Computed values

ZrS4 [Cmmm] by r²SCAN+rVV10 => mass density 3.68 g/cc, signed distance to the hull of all other phases (positive above) 523 meV/atom, cohesive energy per atom 4.29 eV per atom, density of states at the Fermi energy 0.70 per eV per atom
LaNi8BeSi4 [I4/mcm] by r²SCAN => calculated energy gap 0.00 eV
α-bismuth monoiodide [C2/m], gap: HSE06, wavelength: 589, thickness: 500 by r²SCAN+D4 with independent particles and HSE06's gap => ion-clamped dielectric constant within the independent-particle approximation (IPA) 9.34
Li4MoO5 [P-1] by HSE => calculated minimum direct band gap 4.26 eV